Calculated properties

Calculations on an ordered monolayer of the amine C6H7N (R-NH2 → RNH2*, R = phenyl) on pristine Cu2O(111) with BEEF-vdW on rev-vdW-DF2 geometries (remark: not checked against measurements; a non-stoichiometric surface may be more stable; a small difference, which magnifies errors; at one density or more, not every molecule is bonded to the surface; at one density or more, includes a rearrangement of the surface) yield an energy change per molecule added on taking the packing density from 3.23 to 4.84 per nm² (negative if energy is released) of -0.1 eV. Calculations on the reaction Zr-O + H2O → Zr-OH + H-O of one molecule with one Zr-O bond in Zr2Al2O7 in non-crystalline form (average of 3 typical bonds) with r²SCAN on r²SCAN+rVV10 geometries (remark: the same calculation in r2SCAN+rVV10 missed its lab check on reaction energies; a learned potential made the glass; the search is unsure in glasses with a metal; many such bonds gave no path; at some sites the attacked bond doesn't fully break) yield a reaction energy relative to the gas-phase molecule and the pristine glass (negative = exothermic) of 1.71 eV. With transition-state theory on optB88-vdW//r²SCAN+rVV10, we obtain for MoO2Cl2 adsorbed on a full inhibitor layer of trimethoxy(propyl)silane (bound by Si(nPr)(OMe)3 → SiC6H15O3* + ½ H2; 1.9 per nm²) on bare Ru(0001) (1.57 nm² cell) (remark: not checked against measurements; it binds more strongly between the inhibitors; the adsorbed precursor is ionized, so this holds only at about one per cell; with estimated vibrations) an Arrhenius desorption activation energy of the intact molecule at 400 °C of 0.87 eV, a log10 of the molecular desorption rate constant in s⁻¹ at 250 °C of 8.0, a log10 of the molecular desorption rate constant in s⁻¹ at 400 °C of 9.9 and a log10 of the molecular desorption rate constant in s⁻¹ at 550 °C of 11.1. With HISS, we obtain for O_i in a-Ga-Zn-O (Ga:Zn = 1:5) (site where the 0 charge state forms a peroxide anion, one O coordinated to three Zn at 2.01, 2.05 and 2.08 Å, the other to two Zn at 2.00 and 2.14 Å) (remark: a learned potential made the glass; not checked against measurements, and a related check on crystals missed; one site in one model; includes a lasting rearrangement of the glass) a (2-/0) thermodynamic transition level below the conduction band edge of 1.52 eV and a (2-/0) thermodynamic transition level above the valence band edge of 1.94 eV.